Calculated properties

| Compound | Symmetry | System | Method | Result |
|---|---|---|---|---|
| ZnCr$_3$O$_4$ | No. 8 | - | DFT-r2SCAN | cell volume per atom 11.6 Å³ per atom |
| interface of In$_x$Ga$_{1-x}$N (x = 0.25) with GaN on a (10$\bar{1}$0) GaN substrate | - | - | HSE06 + SOC | CBO (second layer − the first layer) 0.589 eV; calculated band gap of the first layer 2.43 eV; calculated band gap of the second layer 3.22 eV |
| Ca$_2$N/MoS$_2$ monolayer contact | - | - | r²SCAN+rVV10 | unrelaxed interfacial cleavage energy 1.50 J/m^2; interlayer distance 2.56 Å; WF of the contact 3.58 eV; ΔE$_{vac}$ on adding the sheet 1.04 eV |
| P-3m1 SrMg2As2(0001) on R-3c LaAlO3(01-12) | - | - | r²SCAN+rVV10 | shortest film–substrate distance 1.91 Å |
| hexagonal ZnO(11$\bar{2}$0)/orthorhombic Bi$_2$SiO$_5$(100) interface | - | - | r²SCAN+rVV10 with HSE06 band edges | VBO (film − the substrate) 0.426 eV; CBO (film − the substrate) -0.790 eV |
| film of Cr(110) on tetragonal zirconia-structured HfO$_2$(001) | - | - | r²SCAN+rVV10 with HSE06 band edges | electron Schottky barrier 1.76 eV |
| interface of CdSe with CdTe on a (001) CdSe$_{0.5}$Te$_{0.5}$ substrate | - | - | HSE06 + SOC | CBO (second layer − the first layer) 0.669 eV; VBO (first layer − the second layer) -0.679 eV; calculated band gap of the first layer 1.24 eV; calculated band gap of the second layer 1.23 eV |
| Tl2BeIn4F8 | P-4n2 | carriers: holes | HSE06 with spin-orbit coupling where it matters, averaged at 300 K | avg. m$_h$* at the HSE06 level 1.79 m_e |